DFT results

At the PBEsol level, Ga2Mn in P4/mmm, tetragonal shows an incompressibility of 113 GPa.
At the SCAN level, TaNbVN3 in P3m1 (+1.5% biaxial strain in the (0001) plane) shows a DOS within ~0.2 eV of EF of 0.105 states/eV per atom.